Simulation summary

r2SCAN molecular dynamics run on α-cristobalite SiO2(101) with 4.9 F per nm², after adding 3.7 HF per nm², recoil ejection of SiF2(OH) from the surface, single 13.49 eV recoil event, entire SiF2(OH) fragment knocked perpendicularly away from the surface, initially held by 1 Si–O bond with its Si atom 1.03 Å lower than the highest atom, lateral cell area 1.63 nm², 0 K finished: greatest force pulling the SiF2(OH) back = 5.35 eV/Å, rise of the SiF2(OH) at the greatest force = 0.560 Å, angle of its flight from the normal (as the SiF2(OH) comes clear) = 26 degrees, kinetic energy of its lateral motion (as the SiF2(OH) comes clear) = 0.19 eV, kinetic energy of its rotation and vibration (as the SiF2(OH) comes clear) = 0.44 eV, kinetic energy of the slab (as the SiF2(OH) comes clear) = 1.11 eV